[r2SCAN meta-GGA] Ir3Ru3Cr2 (space group Fmmm) (remark: doubtful): mean bond length at the Ru site for 12-fold coordination = 2.683 Å